PaFeAsN in P4/nmm was studied in DFT (r2SCAN), where its volume magnetization μ_0M equals 0.55 T and its spin polarisation at the Fermi level equals -77 %.